Calculated properties

NiZn$_3$S$_5$ (P2$_1$) was studied in r2SCAN+rVV10, where its largest atomic moment equals 1.36 μB, its magnetisation equals 0.00 T and its lead of parallel spins over the best other order equals -47 meV per magnetic atom.